First-principles data

Formula & Space group & Method & Mixing energy relative to BaCaAu2Sb2 and BaCaAu2Bi2 in the P-3m1 structure [meV atom⁻¹] \\
\hline
Ba2Ca2Au4BiSb3 & Cm & r2SCAN meta-GGA & 1.826 \\